Compound	Method	Remark	Valence band offset ΔEv (positive if lower in the substrate) [eV]	Conduction band offset ΔEc (positive if lower in the substrate) [eV]
AlAs(110) on top of InGaP2(112) [zincblende (110)]	HSE06 hybrid DFT	not checked against measurements	-0.15	0.04